{"formula": "CrF6", "sg": "R-3", "case": "at 4 GPa", "xc": "HSE06", "calculated smallest direct gap [eV]": 3.278}
{"formula": "CrB-type niobium monoboride", "sg": "Cmcm", "case": "(010)-plane biaxial strain: +4.5%, cell clamped out of plane", "xc": "PET-OMat-S (machine-learned potential)", "energy relative to the unstrained cell [meV/atom]": 82.72, "mean in-plane stress, positive in tension [GPa]": 23.14}
{"formula": "BaPd2Al3", "sg": "P6/mmm", "xc": "r²SCAN", "density of states within about 0.2 eV of the Fermi level [states/eV per atom]": 0.660, "Drude plasma energy (mean over directions) [eV]": 5.630, "Drude plasma energy (along c) [eV]": 6.620, "resistivity times mean free path, ρλ (mean over directions) [10⁻¹⁶ Ω m²]": 10.40, "resistivity times mean free path, ρλ (in the basal plane) [10⁻¹⁶ Ω m²]": 11.57, "resistivity times mean free path, ρλ (along c) [10⁻¹⁶ Ω m²]": 8.649}
{"formula": "ordered Zr1.5Ti0.5BiSb", "sg": "P3m1", "xc": "HSE06", "elastic constant C33 [GPa]": 144.4, "elastic constant C44 [GPa]": 91.97, "Poisson's ratio (Hill average)": 0.289, "longitudinal speed of sound in a polycrystal [km/s]": 4.378, "transverse speed of sound in a polycrystal [km/s]": 2.386, "elastic Debye temperature [K]": 272.9}